With LAK on r2SCAN geometries, we obtain for an O atom (bonded to 1 Ga and 3 Zn at 1.96 to 2.11 Å) in a-InGaZnO4 at a low density of 5.53 g/cm³ (defect-free, quenched sample 3) (remark: such values missed their lab check; a learned potential made the glass) a ¹⁷O quadrupolar coupling constant C_Q of 1.65 MHz.
Calculations on the gas-phase reaction CH3CH2OH + SiH(NH2)3 → H2 + Si(NH2)3(OCH2CH3) (second reactant: a molecular model of a hydride on nitride; surface modeled: silicon nitride) with CCSD(T)//ωB97X-D3(BJ) (remark: not checked against measurements) yield an activation enthalpy at 298 K relative to the separated reactants on the singlet surface of 106.4 kJ mol⁻¹.
With transition-state theory on r2SCAN+rVV10, we obtain for the reaction SiH3Cl(g) → SiH2Cl* + H* (dissociative adsorption) at two neighbouring rebonded atoms at a step's foot (bare Si and bare Si) on clean vicinal Si(001)-2×1 with rebonded SB steps (4.73 nm² cell) (remark: this method missed its lab check on barriers; the steps were kept buckled, though a level form with spins is lower in some methods) a log10 of the reaction rate per free site in s⁻¹ from the gas at 1 Torr and 400 °C of 4.3, a log10 of the reaction rate per free site in s⁻¹ from the gas at 1 Torr and 600 °C of 3.8, a log10 of the reaction rate per free site in s⁻¹ from the gas at 1 Torr and 800 °C of 3.6, a log10 of the reaction rate per free site in s⁻¹ from the gas at 1 Torr and 1000 °C of 3.4, a log10 of the rate coefficient in s⁻¹ for crossing the barrier out of the adsorbed state at 400 °C of 11.0 and a log10 of the rate coefficient in s⁻¹ for crossing the barrier out of the adsorbed state at 600 °C of 11.2.
Calculations on antipolar orthorhombic (Pbca) Hf0.5Zr0.5O2 doped with 18.8 cat.% Ce (stress-free, one quasi-random Hf13Zr13Ce6O64 cell) with GGA-PBEsol yield a shortest cell edge in the pseudocubic setting of 5.104 angstrom, an intermediate edge length of the pseudocubic cell of 5.139 angstrom and a largest pseudocubic lattice parameter of 5.278 angstrom.